LiPd2Be15 (P3m1) / r²SCAN / phonon-limited resistivity at 300 K along the most conductive direction (r2SCAN, with any spin-orbit correction) 22.48 μΩ·cm
Nb4C3 (R-3m), spin-orbit: if heavy / r²SCAN / phonon-limited resistivity at 300 K along the most conductive direction (r2SCAN, with any spin-orbit correction) 25.19 μΩ·cm / maximum-to-minimum directional resistivity ratio from r2SCAN with any spin-orbit coupling correction 2.02 / phonon contribution to the resistivity at 77 K from Ziman's formula with the r2SCAN functional and any spin-orbit coupling (SOC) correction 2.73 μΩ·cm / temperature coefficient of the phonon-limited resistivity at 300 K (r2SCAN, with any spin-orbit correction) 0.433 % per K / Drude scattering time τ at 300 K 13.1 fs / r2SCAN plasma frequency 3.51 eV
Mg₁₀Sc₃N₂ (R3̄m), spin-orbit: if heavy / r²SCAN / phonon-limited resistivity at 300 K along the most conductive direction (r2SCAN, with any spin-orbit correction) 10.22 μΩ·cm / maximum-to-minimum directional resistivity ratio from r2SCAN with any spin-orbit coupling correction 10.64 / phonon contribution to the resistivity at 77 K from Ziman's formula with the r2SCAN functional and any spin-orbit coupling (SOC) correction 1.41 μΩ·cm / temperature coefficient of the phonon-limited resistivity at 300 K (r2SCAN, with any spin-orbit correction) 0.406 % per K / Drude relaxation time at 300 K (r2SCAN, with any spin-orbit correction) 20.5 fs / plasma energy ħω_p calculated with r2SCAN, including any SOC shift 4.04 eV
GaY₂Si₂ (Immm), spin-orbit: if heavy / r²SCAN / phonon-limited resistivity at 300 K along the most conductive direction (r2SCAN, with any spin-orbit correction) 18.59 μΩ·cm / maximum-to-minimum directional resistivity ratio from r2SCAN with any spin-orbit coupling correction 2.75 / resistivity due to phonon scattering at 77 K, calculated with Ziman's formula 3.62 μΩ·cm / temperature coefficient of the phonon-limited resistivity at 300 K (r2SCAN, with any spin-orbit correction) 0.378 % per K / Drude relaxation time at 300 K (r2SCAN, with any spin-orbit correction) 9.2 fs / plasma energy ħω_p calculated with r2SCAN, including any SOC shift 4.40 eV
GaBaC₃ (P6/mmm), spin-orbit: if heavy / r²SCAN / phonon-limited resistivity at 300 K along the most conductive direction (r2SCAN, with any spin-orbit correction) 21.93 μΩ·cm / maximum-to-minimum directional resistivity ratio from r2SCAN with any spin-orbit coupling correction 4.65 / phonon contribution to the resistivity at 77 K from Ziman's formula with the r2SCAN functional and any spin-orbit coupling (SOC) correction 5.74 μΩ·cm / temperature coefficient of the phonon-limited resistivity at 300 K (r2SCAN, with any spin-orbit correction) 0.378 % per K / Drude relaxation time at 300 K (r2SCAN, with any spin-orbit correction) 11.5 fs / plasma energy ħω_p calculated with r2SCAN, including any SOC shift 3.78 eV
Y3C2 (P-3m1) / r²SCAN / phonon-limited resistivity at 300 K along the most conductive direction (r2SCAN, with any spin-orbit correction) 29.47 μΩ·cm
V2MoTc (Fm-3m), spin-orbit: if heavy / r²SCAN / phonon-limited resistivity at 300 K along the most conductive direction (r2SCAN, with any spin-orbit correction) 5.72 μΩ·cm / maximum-to-minimum directional resistivity ratio from r2SCAN with any spin-orbit coupling correction 1.00 / phonon contribution to the resistivity at 77 K from Ziman's formula with the r2SCAN functional and any spin-orbit coupling (SOC) correction 0.49 μΩ·cm / temperature coefficient of the phonon-limited resistivity at 300 K (r2SCAN, with any spin-orbit correction) 0.399 % per K / Drude relaxation time at 300 K (r2SCAN, with any spin-orbit correction) 15.7 fs / plasma energy ħω_p calculated with r2SCAN, including any SOC shift 7.39 eV
ZnTc₄Nb₃Si (I4mm), spin-orbit: if heavy / r²SCAN / phonon-limited resistivity at 300 K along the most conductive direction (r2SCAN, with any spin-orbit correction) 14.43 μΩ·cm / maximum-to-minimum directional resistivity ratio from r2SCAN with any spin-orbit coupling correction 4.57 / phonon contribution to the resistivity at 77 K from Ziman's formula with the r2SCAN functional and any spin-orbit coupling (SOC) correction 2.35 μΩ·cm / temperature coefficient of the phonon-limited resistivity at 300 K (r2SCAN, with any spin-orbit correction) 0.377 % per K / Drude relaxation time at 300 K (r2SCAN, with any spin-orbit correction) 18.7 fs / plasma energy ħω_p calculated with r2SCAN, including any SOC shift 3.66 eV
Na11Ca2Sc2As3 (P-3m1), spin-orbit: if heavy / r²SCAN / phonon-limited resistivity at 300 K along the most conductive direction (r2SCAN, with any spin-orbit correction) 5.79 μΩ·cm / maximum-to-minimum directional resistivity ratio from r2SCAN with any spin-orbit coupling correction 57.58 / phonon contribution to the resistivity at 77 K from Ziman's formula with the r2SCAN functional and any spin-orbit coupling (SOC) correction 1.68 μΩ·cm / temperature coefficient of the phonon-limited resistivity at 300 K (r2SCAN, with any spin-orbit correction) 0.348 % per K / Drude scattering time τ at 300 K 33.2 fs / r2SCAN plasma frequency 4.14 eV
Zn₃LaSi (I4mm), spin-orbit: if heavy / r²SCAN / phonon-limited resistivity at 300 K along the most conductive direction (r2SCAN, with any spin-orbit correction) 19.50 μΩ·cm / maximum-to-minimum directional resistivity ratio from r2SCAN with any spin-orbit coupling correction 2.24 / phonon contribution to the resistivity at 77 K from Ziman's formula with the r2SCAN functional and any spin-orbit coupling (SOC) correction 4.12 μΩ·cm / temperature coefficient of the phonon-limited resistivity at 300 K (r2SCAN, with any spin-orbit correction) 0.359 % per K / Drude relaxation time at 300 K (r2SCAN, with any spin-orbit correction) 13.2 fs / plasma energy ħω_p calculated with r2SCAN, including any SOC shift 3.94 eV
In₂Cu₂Pd₅ (Cmcm), spin-orbit: if heavy / r²SCAN / phonon-limited resistivity at 300 K along the most conductive direction (r2SCAN, with any spin-orbit correction) 3.45 μΩ·cm / maximum-to-minimum directional resistivity ratio from r2SCAN with any spin-orbit coupling correction 1.38 / phonon contribution to the resistivity at 77 K from Ziman's formula with the r2SCAN functional and any spin-orbit coupling (SOC) correction 0.76 μΩ·cm / temperature coefficient of the phonon-limited resistivity at 300 K (r2SCAN, with any spin-orbit correction) 0.351 % per K / Drude scattering time τ at 300 K 31.9 fs / r2SCAN plasma frequency 6.08 eV
ScNb3Tc2Ru2H (P4/mmm), spin-orbit: if heavy / r²SCAN / phonon-limited resistivity at 300 K along the most conductive direction (r2SCAN, with any spin-orbit correction) 24.77 μΩ·cm / maximum-to-minimum directional resistivity ratio from r2SCAN with any spin-orbit coupling correction 1.93 / phonon contribution to the resistivity at 77 K from Ziman's formula with the r2SCAN functional and any spin-orbit coupling (SOC) correction 3.66 μΩ·cm / temperature coefficient of the phonon-limited resistivity at 300 K (r2SCAN, with any spin-orbit correction) 0.376 % per K / Drude scattering time τ at 300 K 12.1 fs / r2SCAN plasma frequency 3.70 eV
AlBe₁₆Pd₄Li₃ (I4̄2m) / r²SCAN / phonon-limited resistivity at 300 K along the most conductive direction (r2SCAN, with any spin-orbit correction) 14.72 μΩ·cm
NiTcSc₂ (Fm3̄m), spin-orbit: if heavy / r²SCAN / phonon-limited resistivity at 300 K along the most conductive direction (r2SCAN, with any spin-orbit correction) 8.38 μΩ·cm / maximum-to-minimum directional resistivity ratio from r2SCAN with any spin-orbit coupling correction 1.00 / resistivity due to phonon scattering at 77 K, calculated with Ziman's formula 1.16 μΩ·cm / temperature coefficient of the phonon-limited resistivity at 300 K (r2SCAN, with any spin-orbit correction) 0.370 % per K / Drude relaxation time at 300 K (r2SCAN, with any spin-orbit correction) 18.0 fs / plasma energy ħω_p calculated with r2SCAN, including any SOC shift 5.70 eV
TiScN₂ (R3̄m), spin-orbit: if heavy / r²SCAN / phonon-limited resistivity at 300 K along the most conductive direction (r2SCAN, with any spin-orbit correction) 14.38 μΩ·cm / maximum-to-minimum directional resistivity ratio from r2SCAN with any spin-orbit coupling correction 1.06 / phonon contribution to the resistivity at 77 K from Ziman's formula with the r2SCAN functional and any spin-orbit coupling (SOC) correction 0.72 μΩ·cm / temperature coefficient of the phonon-limited resistivity at 300 K (r2SCAN, with any spin-orbit correction) 0.490 % per K / Drude relaxation time at 300 K (r2SCAN, with any spin-orbit correction) 9.9 fs / plasma energy ħω_p calculated with r2SCAN, including any SOC shift 5.74 eV
Zr₂ScMgN₄ (P4/mmm), spin-orbit: if heavy / r²SCAN / phonon-limited resistivity at 300 K along the most conductive direction (r2SCAN, with any spin-orbit correction) 14.33 μΩ·cm / maximum-to-minimum directional resistivity ratio from r2SCAN with any spin-orbit coupling correction 1.14 / phonon contribution to the resistivity at 77 K from Ziman's formula with the r2SCAN functional and any spin-orbit coupling (SOC) correction 0.85 μΩ·cm / temperature coefficient of resistivity (TCR) due to electron-phonon scattering at 300 K 0.491 % per K / Drude relaxation time at 300 K (r2SCAN, with any spin-orbit correction) 12.6 fs / plasma energy ħω_p calculated with r2SCAN, including any SOC shift 4.99 eV
Ti₄MgB₄N₃ (P3̄m1), spin-orbit: if heavy / r²SCAN / phonon-limited resistivity at 300 K along the most conductive direction (r2SCAN, with any spin-orbit correction) 52.86 μΩ·cm / maximum-to-minimum directional resistivity ratio from r2SCAN with any spin-orbit coupling correction 1.55 / phonon contribution to the resistivity at 77 K from Ziman's formula with the r2SCAN functional and any spin-orbit coupling (SOC) correction 3.55 μΩ·cm / temperature coefficient of resistivity (TCR) due to electron-phonon scattering at 300 K 0.467 % per K / Drude relaxation time at 300 K (r2SCAN, with any spin-orbit correction) 7.4 fs / plasma energy ħω_p calculated with r2SCAN, including any SOC shift 3.32 eV
Ni₂AsSe (P6̄m2), spin-orbit: if heavy / r²SCAN / phonon-limited resistivity at 300 K along the most conductive direction (r2SCAN, with any spin-orbit correction) 24.49 μΩ·cm / maximum-to-minimum directional resistivity ratio from r2SCAN with any spin-orbit coupling correction 1.08 / phonon contribution to the resistivity at 77 K from Ziman's formula with the r2SCAN functional and any spin-orbit coupling (SOC) correction 4.39 μΩ·cm / temperature coefficient of the phonon-limited resistivity at 300 K (r2SCAN, with any spin-orbit correction) 0.355 % per K / Drude relaxation time at 300 K (r2SCAN, with any spin-orbit correction) 7.4 fs / plasma energy ħω_p calculated with r2SCAN, including any SOC shift 5.13 eV
RhSi₂ (Fm3̄m), spin-orbit: if heavy / r²SCAN / phonon-limited resistivity at 300 K along the most conductive direction (r2SCAN, with any spin-orbit correction) 20.74 μΩ·cm / maximum-to-minimum directional resistivity ratio from r2SCAN with any spin-orbit coupling correction 1.00 / phonon contribution to the resistivity at 77 K from Ziman's formula with the r2SCAN functional and any spin-orbit coupling (SOC) correction 3.44 μΩ·cm / temperature coefficient of the phonon-limited resistivity at 300 K (r2SCAN, with any spin-orbit correction) 0.368 % per K / Drude relaxation time at 300 K (r2SCAN, with any spin-orbit correction) 5.1 fs / plasma energy ħω_p calculated with r2SCAN, including any SOC shift 6.78 eV
MoTi₃C₄ (R3̄m), spin-orbit: if heavy / r²SCAN / phonon-limited resistivity at 300 K along the most conductive direction (r2SCAN, with any spin-orbit correction) 35.44 μΩ·cm / maximum-to-minimum directional resistivity ratio from r2SCAN with any spin-orbit coupling correction 8.76 / phonon contribution to the resistivity at 77 K from Ziman's formula with the r2SCAN functional and any spin-orbit coupling (SOC) correction 2.53 μΩ·cm / temperature coefficient of resistivity (TCR) due to electron-phonon scattering at 300 K 0.523 % per K / Drude relaxation time at 300 K (r2SCAN, with any spin-orbit correction) 29.3 fs / plasma energy ħω_p calculated with r2SCAN, including any SOC shift 1.82 eV
Al₃CuSe (P3̄m1), spin-orbit: if heavy / r²SCAN / phonon-limited resistivity at 300 K along the most conductive direction (r2SCAN, with any spin-orbit correction) 19.03 μΩ·cm / maximum-to-minimum directional resistivity ratio from r2SCAN with any spin-orbit coupling correction 25.35 / resistivity due to phonon scattering at 77 K, calculated with Ziman's formula 3.97 μΩ·cm / temperature coefficient of the phonon-limited resistivity at 300 K (r2SCAN, with any spin-orbit correction) 0.375 % per K / Drude relaxation time at 300 K (r2SCAN, with any spin-orbit correction) 10.3 fs / plasma energy ħω_p calculated with r2SCAN, including any SOC shift 4.12 eV
Al₄Li₅ (P3̄m1), spin-orbit: if heavy / r²SCAN / phonon-limited resistivity at 300 K along the most conductive direction (r2SCAN, with any spin-orbit correction) 9.12 μΩ·cm / maximum-to-minimum directional resistivity ratio from r2SCAN with any spin-orbit coupling correction 1.15 / resistivity due to phonon scattering at 77 K, calculated with Ziman's formula 0.89 μΩ·cm / temperature coefficient of the phonon-limited resistivity at 300 K (r2SCAN, with any spin-orbit correction) 0.411 % per K / Drude relaxation time at 300 K (r2SCAN, with any spin-orbit correction) 23.4 fs / plasma energy ħω_p calculated with r2SCAN, including any SOC shift 4.58 eV
ZrScN₂ (I4₁/amd), spin-orbit: if heavy / r²SCAN / phonon-limited resistivity at 300 K along the most conductive direction (r2SCAN, with any spin-orbit correction) 11.81 μΩ·cm / maximum-to-minimum directional resistivity ratio from r2SCAN with any spin-orbit coupling correction 1.39 / phonon contribution to the resistivity at 77 K from Ziman's formula with the r2SCAN functional and any spin-orbit coupling (SOC) correction 0.67 μΩ·cm / temperature coefficient of resistivity (TCR) due to electron-phonon scattering at 300 K 0.483 % per K / Drude relaxation time at 300 K (r2SCAN, with any spin-orbit correction) 9.6 fs / plasma energy ħω_p calculated with r2SCAN, including any SOC shift 6.26 eV
Ti₃B₄N (R3̄m), spin-orbit: if heavy / r²SCAN / phonon-limited resistivity at 300 K along the most conductive direction (r2SCAN, with any spin-orbit correction) 17.67 μΩ·cm / maximum-to-minimum directional resistivity ratio from r2SCAN with any spin-orbit coupling correction 1.38 / phonon contribution to the resistivity at 77 K from Ziman's formula with the r2SCAN functional and any spin-orbit coupling (SOC) correction 1.06 μΩ·cm / temperature coefficient of resistivity (TCR) due to electron-phonon scattering at 300 K 0.482 % per K / Drude relaxation time at 300 K (r2SCAN, with any spin-orbit correction) 10.1 fs / plasma energy ħω_p calculated with r2SCAN, including any SOC shift 4.73 eV